First-principles data

AgHg<sub>2</sub>GaSe<sub>3</sub>S [Cm, #8] by PET-OMAD-S (machine-learned potential) => transverse acoustic velocity v<sub>T</sub> in polycrystalline form 1.527 km s⁻¹, Debye temperature from elastic wave velocities 173.9 K